Calculated properties

Formula; Space group; Functional; Average volume per atom [Å3/atom]
Ta3Nb3As3Sb2P; #5; DFT (PBEsol); 18.0
PtIn; #166; MS-B86bl; 17.6